First-principles data

orthorhombic ordered Ta₀.₅Nb₀.₅N in Pmma by PET-OMat-S (machine-learned potential) -> Voigt–Reuss–Hill shear modulus 178.3 GPa, aggregate Young's modulus Y (VRH) 454.8 GPa, Poisson's ratio from the Hill-averaged bulk and shear moduli 0.276, isotropic aggregate VP 7.053 km/s, transverse elastic wave velocity in the polycrystal 3.926 km/s, Debye temperature from elastic constants 588.2 K
orthorhombic Ga₂Al₂AsP₂Sb in Cmm2 by GFN1-xTB (tight binding) -> Voigt–Reuss–Hill shear modulus 29.91 GPa, aggregate Young's modulus Y (VRH) 78.11 GPa, max. Γ phonon freq. (computed cell) 379.4 cm^-1, formation energy referenced to the Cmm2 phases of Ga₂Al₂As₃Sb and Ga₂Al₂P₃Sb -8.431 meV per atom, Poisson's ratio from the Hill-averaged bulk and shear moduli 0.306, calculated Vickers hardness (empirical relation) 4.516 GPa